DFT results

Within r2SCAN+rVV10 shifted to the HSE06 gap, FrCuCl₆ (space group P1̄) is found to have a refractive index at long wavelengths of 1.99, an electronic permittivity of 3.97, a refractive index at 589 nm of 2.03, a birefringence at long wavelengths of 0.153, a birefringence at 589 nm of 0.667 and an onset of direct absorption at 1 per μm of 1.96 eV. Sr₃Ag₄Zn₄ (space group Immm) was studied in r2SCAN, where its mean Bader basin volume (Sr) equals 20.6 Å³, its mean Bader basin volume (Ag) equals 27.6 Å³ and its mean Bader basin volume (Zn) equals 23.0 Å³. Within r2SCAN, MgFe₂B₄ (space group Immm) is found to have a reflectance (450 nm) of 47 %, a reflectance (550 nm) of 52 %, a reflectance (633 nm) of 56 % and a reflectance (650 nm) of 56 %. KCuMnS2 (space group Cmme) was studied in r2SCAN, where its electron mass (along a) equals 1.1 m_e, its electron mass (along b) equals 1.1 m_e and its electron mass (along c) equals 2.6 m_e.